At the r2SCAN meta-GGA level, La2Pt8Sn [Amm2] shows a density of states at the Fermi level with spin-orbit coupling of 0.51 per eV per atom. According to r2SCAN meta-GGA, La2Ag2GeSi [P3m1] has a quasi-static Q_LSPR (−ε1/ε2) at 633 nm of 0.05, a solar energy absorption of an opaque layer of 48 %, a visible transmittance T_vis at a film thickness of 10 nm of 30 %, a spectral width of the indefinite-permittivity range of 0.00 eV and an average interband contribution to Im(ε) in the 800–2500 nm range of 20. At the r2SCAN meta-GGA level, Lu4Al2O9 [P21/c] shows a ∂Eg/∂p of 18.7 meV/GPa, a calculated band gap volume deformation potential of -2.83 eV, a calculated slope of the minimum direct gap vs. ln(V/V0) of -2.83 eV and a B of 151 GPa. At the r2SCAN meta-GGA level, orthorhombic yttrium manganese indium telluride (YMnInTe3) [Cmcm, no. 63] shows a mean Mn spin magnetic moment including the spin polarization it induces of 4.87 μB. At the HSE06 hybrid DFT level, monoclinic potassium sodium indium iodide (K2NaInI4) [P2/m, no. 10] shows a calculated min. direct gap of 3.52 eV, a calculated band-gap energy (incl. SOC) of 3.32 eV and a calculated smallest same-k valence-to-conduction gap with SOC of 3.44 eV. At the r²SCAN+rVV10 level, orthorhombic yttrium zinc telluride (Y4ZnTe3) [Cmmm, no. 65] shows a CIE L* of 61, a CIELAB a* of 6, a CIE 1976 b* coordinate of 3 and a CIELAB chroma C* of 7. At the r2SCAN meta-GGA level, monoclinic C6H12N2O5 [C2/c, no. 15] shows a r2SCAN band gap without spin-orbit coupling of 5.97 eV. According to r2SCAN meta-GGA, orthorhombic Ni2Pd6Zn intermetallic [Fmmm, no. 69] has a site-projected magnetic moment of Ni of 1.03 μB. According to r2SCAN meta-GGA, monoclinic NaLiAlTi(PO4)3 [C2, no. 5] has an electric field gradient Vzz at Ti of 0.69 ×10²¹ V/m², a titanium electric field gradient (EFG) asymmetry parameter of 0.76, an abs(CQ) for Ti of 4.10 MHz and a highest ν_NQR(Ti) of 0.826 MHz. According to r²SCAN+rVV10, monoclinic potassium chromium tin selenide (KCrSnSe4) [Pm, no. 6] has an electron effective mass for density of states calculations of 0.77 mₑ, a Nc at room temperature of 1.7e+19 cm⁻³, an energy separation to the next conduction band of the same spin of 1.11 eV, a hole effective mass mh* of 0.94 mₑ, a hole DOS effective mass of 2.8 mₑ and a VB effective density of states at room temperature of 1.2e+20 cm⁻³. At the r2SCAN meta-GGA level, monoclinic PtAuZn4 intermetallic [C2/m, no. 12] shows a R at λ = 450 nm of 71 %, a R at λ = 550 nm of 77 %, a R at λ = 633 nm of 76 % and a R at λ = 650 nm of 77 %. According to r²SCAN+rVV10 shifted to the HSE06 gap, orthorhombic bismuth copper telluride (BiCuTe2) [Pnma, no. 62] has a calculated offset of the absorption onset above the band gap of 0.49 eV, an optical absorption edge at 10 μm⁻¹ (direct transitions only) of 1.49 eV, an optical absorption coefficient for vertical transitions at a wavelength of 589 nm of 47 per μm and an ideal PCE at 0.5 μm absorber thickness (direct transitions only) of 16.0 %. At the r²SCAN+rVV10 level, tetragonal ordered Rb2Se0.8S0.2 [I4/m, no. 87] shows a Bader volume averaged over Rb sites of 31.5 Å³, a Bader volume averaged over Se sites of 53.1 Å³ and a Bader volume averaged over S sites of 46.9 Å³. At the HSE06 hybrid DFT level, α-AgSO4 [C2/c, no. 15] shows a maximum absolute local magnetic moment on Ag (atomic-sphere integration) of 0.55 μB. According to r2SCAN meta-GGA, ZrV6Sn4 [R-3m] has a net spin moment of 0.0 μB/atom. According to r2SCAN meta-GGA, hexagonal yttrium rhodium tin boride (Y3Rh9Sn3B2) [P-62m, no. 189] has a modulus of elasticity in shear of 76.8 GPa, a Young's modulus of 201 GPa, a Poisson's coefficient ν of 0.31, a ρ_calc of 9.68 g/cm³, a B of 178 GPa and a universal elastic anisotropy index of 0.15.